- titanium substituting for scandium at the coincidence interface of Al3Sc(111) with two graphene layers, most compressed Sc site, substitutional, solute density 1 per 0.87 nm², matching ratio 3:16 surface cells, θ = 30°, graphene strain of 1.8% and 1.8%: r²SCAN+rVV10 (remark: not checked against measurements; an idealized interface, with no sites tried inside the graphene) ΔE_seg from a substitutional site in bulk Al3Sc (negative = attractive) -0.11 eV
- Ru substituting for Al at the coincidence interface of Al3Sc(111) with Ru(0001), substituted for Al at a distance of 1.1 Å from the interface, solute areal density 1/(0.87 nm²), lattice-matched with 3:13 surface cells at a relative rotation of 16.1°, Ru lattice strained 2.7% and 2.7%: DFT (r2SCAN) (remark: not checked against measurements; an idealized interface, with no sites tried inside the Ru) ΔE_seg from a substitutional site in bulk Al3Sc (negative = attractive) 0.49 eV
- Al-site Mo at the commensurate Al3Sc(111)/TaN(0001) heterointerface, with TaN in the WC structure type and N-terminated, 0.87 nm² of interface per solute atom, surface cell ratio 1:4, relative rotation 0°, residual TaN strain -1.6% / -1.6%: DFT (PBEsol) (remark: not checked against measurements; an idealized interface, with no sites tried inside the TaN; a lower, rearranged form isn't counted) energy change on moving the solute from a substitutional site in bulk Al3Sc to the most stable segregation site -0.24 eV
- substitutional Ru on the Sc sublattice at the Al3Sc(111)/N-terminated wurtzite AlN(000-1) coincidence interface, 1.16 nm² of interface per solute atom, surface cell ratio 4:13, relative rotation 13.9°, residual AlN strain 3.2% / 3.2%: DFT (PBEsol) (remark: not checked against measurements; an idealized interface, with no sites tried inside the AlN) energy change on moving the solute from a substitutional site in bulk Al3Sc to the most stable segregation site -1.17 eV
- Mn_Sc at the Al3Sc(111)//Ti(0001) CSL interface, substituted for Sc at a distance of 1.3 Å from the interface, solute areal density 1/(0.87 nm²), lattice-matched with 1:4 surface cells at a relative rotation of 0°, Ti lattice strained -1.6% and -1.6%: DFT (r2SCAN) (remark: not checked against measurements; an idealized interface, with no sites tried inside the Ti) ΔE_seg from a substitutional site in bulk Al3Sc (negative = attractive) -0.91 eV
- W substituting for Al at the coincidence interface of Al3Sc(111) with O-terminated α-quartz SiO2(0001), one solute atom per 0.87 nm², matched at 3:4 surface cells, rotated by 30°, SiO2 strained by 1.7% and 1.7%: DFT (PBEsol) (remark: not checked against measurements; an idealized interface, with no sites tried inside the SiO2; the partner has distorted; a lower structure may exist) energy change on moving the solute from a substitutional site in bulk Al3Sc to the most stable segregation site -0.41 eV
- Ti substituting for Sc at the coincidence interface of Al3Sc(111) with Ti-terminated TiN(111), one solute atom per 0.87 nm², matched at 1:4 surface cells, rotated by 0°, TiN strained by -3.4% and -3.4%: RPBE (remark: not checked against measurements; an idealized interface, with no sites tried inside the TiN) energy change on moving the solute from a substitutional site in bulk Al3Sc to the most stable segregation site -0.26 eV
- Mo substituting for Al at the Σ5 (310)[001] symmetric tilt grain boundary in L1_2-Al3Sc, solute at the most compressed Al site of the GB, 1 atom per 1.06 nm²: DFT (r2SCAN) (remark: not checked against measurements) ΔE_seg from a substitutional site in bulk Al3Sc (negative = attractive) 0.05 eV